First-principles data

| Compound | Symmetry | System | Theory | Remark | Result |
|---|---|---|---|---|---|
| amorphous HfO2 on amorphous InGaZnO4 | - | Hf atom (bonded to 6 O at 1.98 to 2.29 Å; 2.3 Å from the defect's centre; 0.5 Å into the amorphous HfO2 from the interface) at an O vacancy (charge +2; 0.9 Å into the amorphous InGaZnO4 from the interface) in a stack | r2SCAN ΔSCF on HSE06 geometries | atoms' shifts narrowly missed their lab check; one small model of the interface; includes a wider rearrangement of the stack; the frozen core made Hf's shifts 21% too large in test molecules | Hf 4f chemical shift relative to the same atom in the absence of the defect 0.49 eV |
| wurtzite AlN | - | defect pair of Ca substituting for Al and Hf substituting for Al, charge 0, atom: Hf with 5 N at 1.98 to 2.84 Å, part of the defect | HSE06 ΔSCF on r2SCAN geometries | such values missed their lab check, which had only other elements; the frozen core may make Hf's shifts 10 to 20% too large | Hf 4f core-level shift with respect to Hf_Al in the +1 charge state -0.77 eV |
| o-Hf0.5Zr0.5O2(100) on a-SiO2 | - | Hf atom (bonded to 6 O at 1.95 to 2.32 Å; 2.7 Å from the defect's centre; 1.3 Å into the orthorhombic Hf0.5Zr0.5O2 from the interface) at an O vacancy (charge +2; 3.0 Å into the orthorhombic Hf0.5Zr0.5O2 from the interface) in a stack | PBEsol ΔSCF on HSE06 geometries | atoms' shifts narrowly missed their lab check; one small model of the interface; the alloy is an ordered stand-in; the frozen core made Hf's shifts 21% too large in test molecules | ΔEB(Hf 4f) relative to the mean defect-free o-Hf0.5Zr0.5O2 line 0.16 eV; Hf 4f initial-state shift relative to the mean line in orthorhombic-phase Hf0.5Zr0.5O2 without the defect -0.01 eV; final-state part of the Hf 4f CLS vs. the mean line in the interior of defect-free o-Hf0.5Zr0.5O2 0.17 eV |
| HfO2 on SiO2/Si(110) | - | Hf atom (bonded to 6 O at 1.94 to 2.44 Å; 2.0 Å from the defect's centre; 3.4 Å into the amorphous HfO2 from the SiO2/HfO2 interface nearest the channel's upper face) at an O vacancy (charge +2; 3.5 Å into the amorphous HfO2 from the SiO2/HfO2 interface nearest the channel's upper face) in a stack | HSE06 ΔSCF | atoms' shifts narrowly missed their lab check; one small model of the interface; includes a wider rearrangement of the stack; atoms move off their sites; the defect has rebonded away from its first site; a final state kept from drawing electrons into an empty level; the frozen core made Hf's shifts 21% too large in test molecules | Hf 4f CLS vs. mean BE inside defect-free a-HfO2 0.52 eV |
| a-HfO2 between two TaN(001) contacts (4.8 extra O/nm²) | - | Hf atom (bonded to 6 O at 1.98 to 2.60 Å; 2.7 Å from the defect's centre; 2.9 Å into the amorphous HfO2 from the electrode's outer plane) at an N vacancy (0.3 Å outside the electrode's outer plane) in a stack | LAK ΔSCF on r2SCAN geometries | atoms' shifts narrowly missed their lab check; one small model of the interface; the stack has a lower, rebuilt form; includes a wider rearrangement of the stack; atoms move off their sites; without the defect, a final state screened by an electron from the metal, up to 1 eV under the poorly screened one; a final state screened by an electron from the metal, up to 1 eV under the poorly screened one; the frozen core made Hf's shifts 21% too large in test molecules | Hf 4f chemical shift relative to the same atom in the absence of the defect -0.10 eV |
| ordered Hf0.5Zr0.5O2 | Pc, No. 7 | defect pair of La substituting for Zr and a vacant O site, polar orthorhombic phase, Hf and Zr in alternate (001) planes, charge +1, on the O site with 2 Zr at 2.04 to 2.16 Å and 1 Hf at 2.13 Å, atom: Hf with 6 O at 2.02 to 2.15 Å, 2.4 Å from the defect | HSE06 ΔSCF on r2SCAN geometries | such values missed their lab check, which had only other elements; the frozen core may make Hf's shifts 10 to 20% too large | Hf 4f BE shift vs. pristine crystal 0.21 eV |
| amorphous InGa3Zn2O8 with an amorphous HfO2 overlayer | - | Hf atom (bonded to 6 O at 1.98 to 2.37 Å; 5.6 Å from the defect's centre; 1.3 Å into the amorphous HfO2 from the interface) at an O vacancy with added H (charge +3; 4.2 Å into the amorphous InGa3Zn2O8 from the interface) in a stack | HSE06 ΔSCF | atoms' shifts narrowly missed their lab check; one small model of the interface; includes a wider rearrangement of the stack; atoms move off their sites; the passivant doesn't stay bonded at the defect; the frozen core made Hf's shifts 21% too large in test molecules | Hf 4f chemical shift relative to the same atom in the absence of the defect 0.45 eV |
| amorphous In3GaZn2O8 with an amorphous HfO2 overlayer | - | Hf atom (bonded to 6 O at 1.95 to 2.42 Å; 2.2 Å from the defect's centre; 5.0 Å into the amorphous HfO2 from the other interface) at an O vacancy (charge +2; 5.5 Å into the amorphous HfO2 from the interface) in a stack | r2SCAN ΔSCF on HSE06 geometries | atoms' shifts narrowly missed their lab check; one small model of the interface; includes a wider rearrangement of the stack; atoms move off their sites; the frozen core made Hf's shifts 21% too large in test molecules | Hf 4f CLS vs. mean BE inside defect-free a-HfO2 0.17 eV |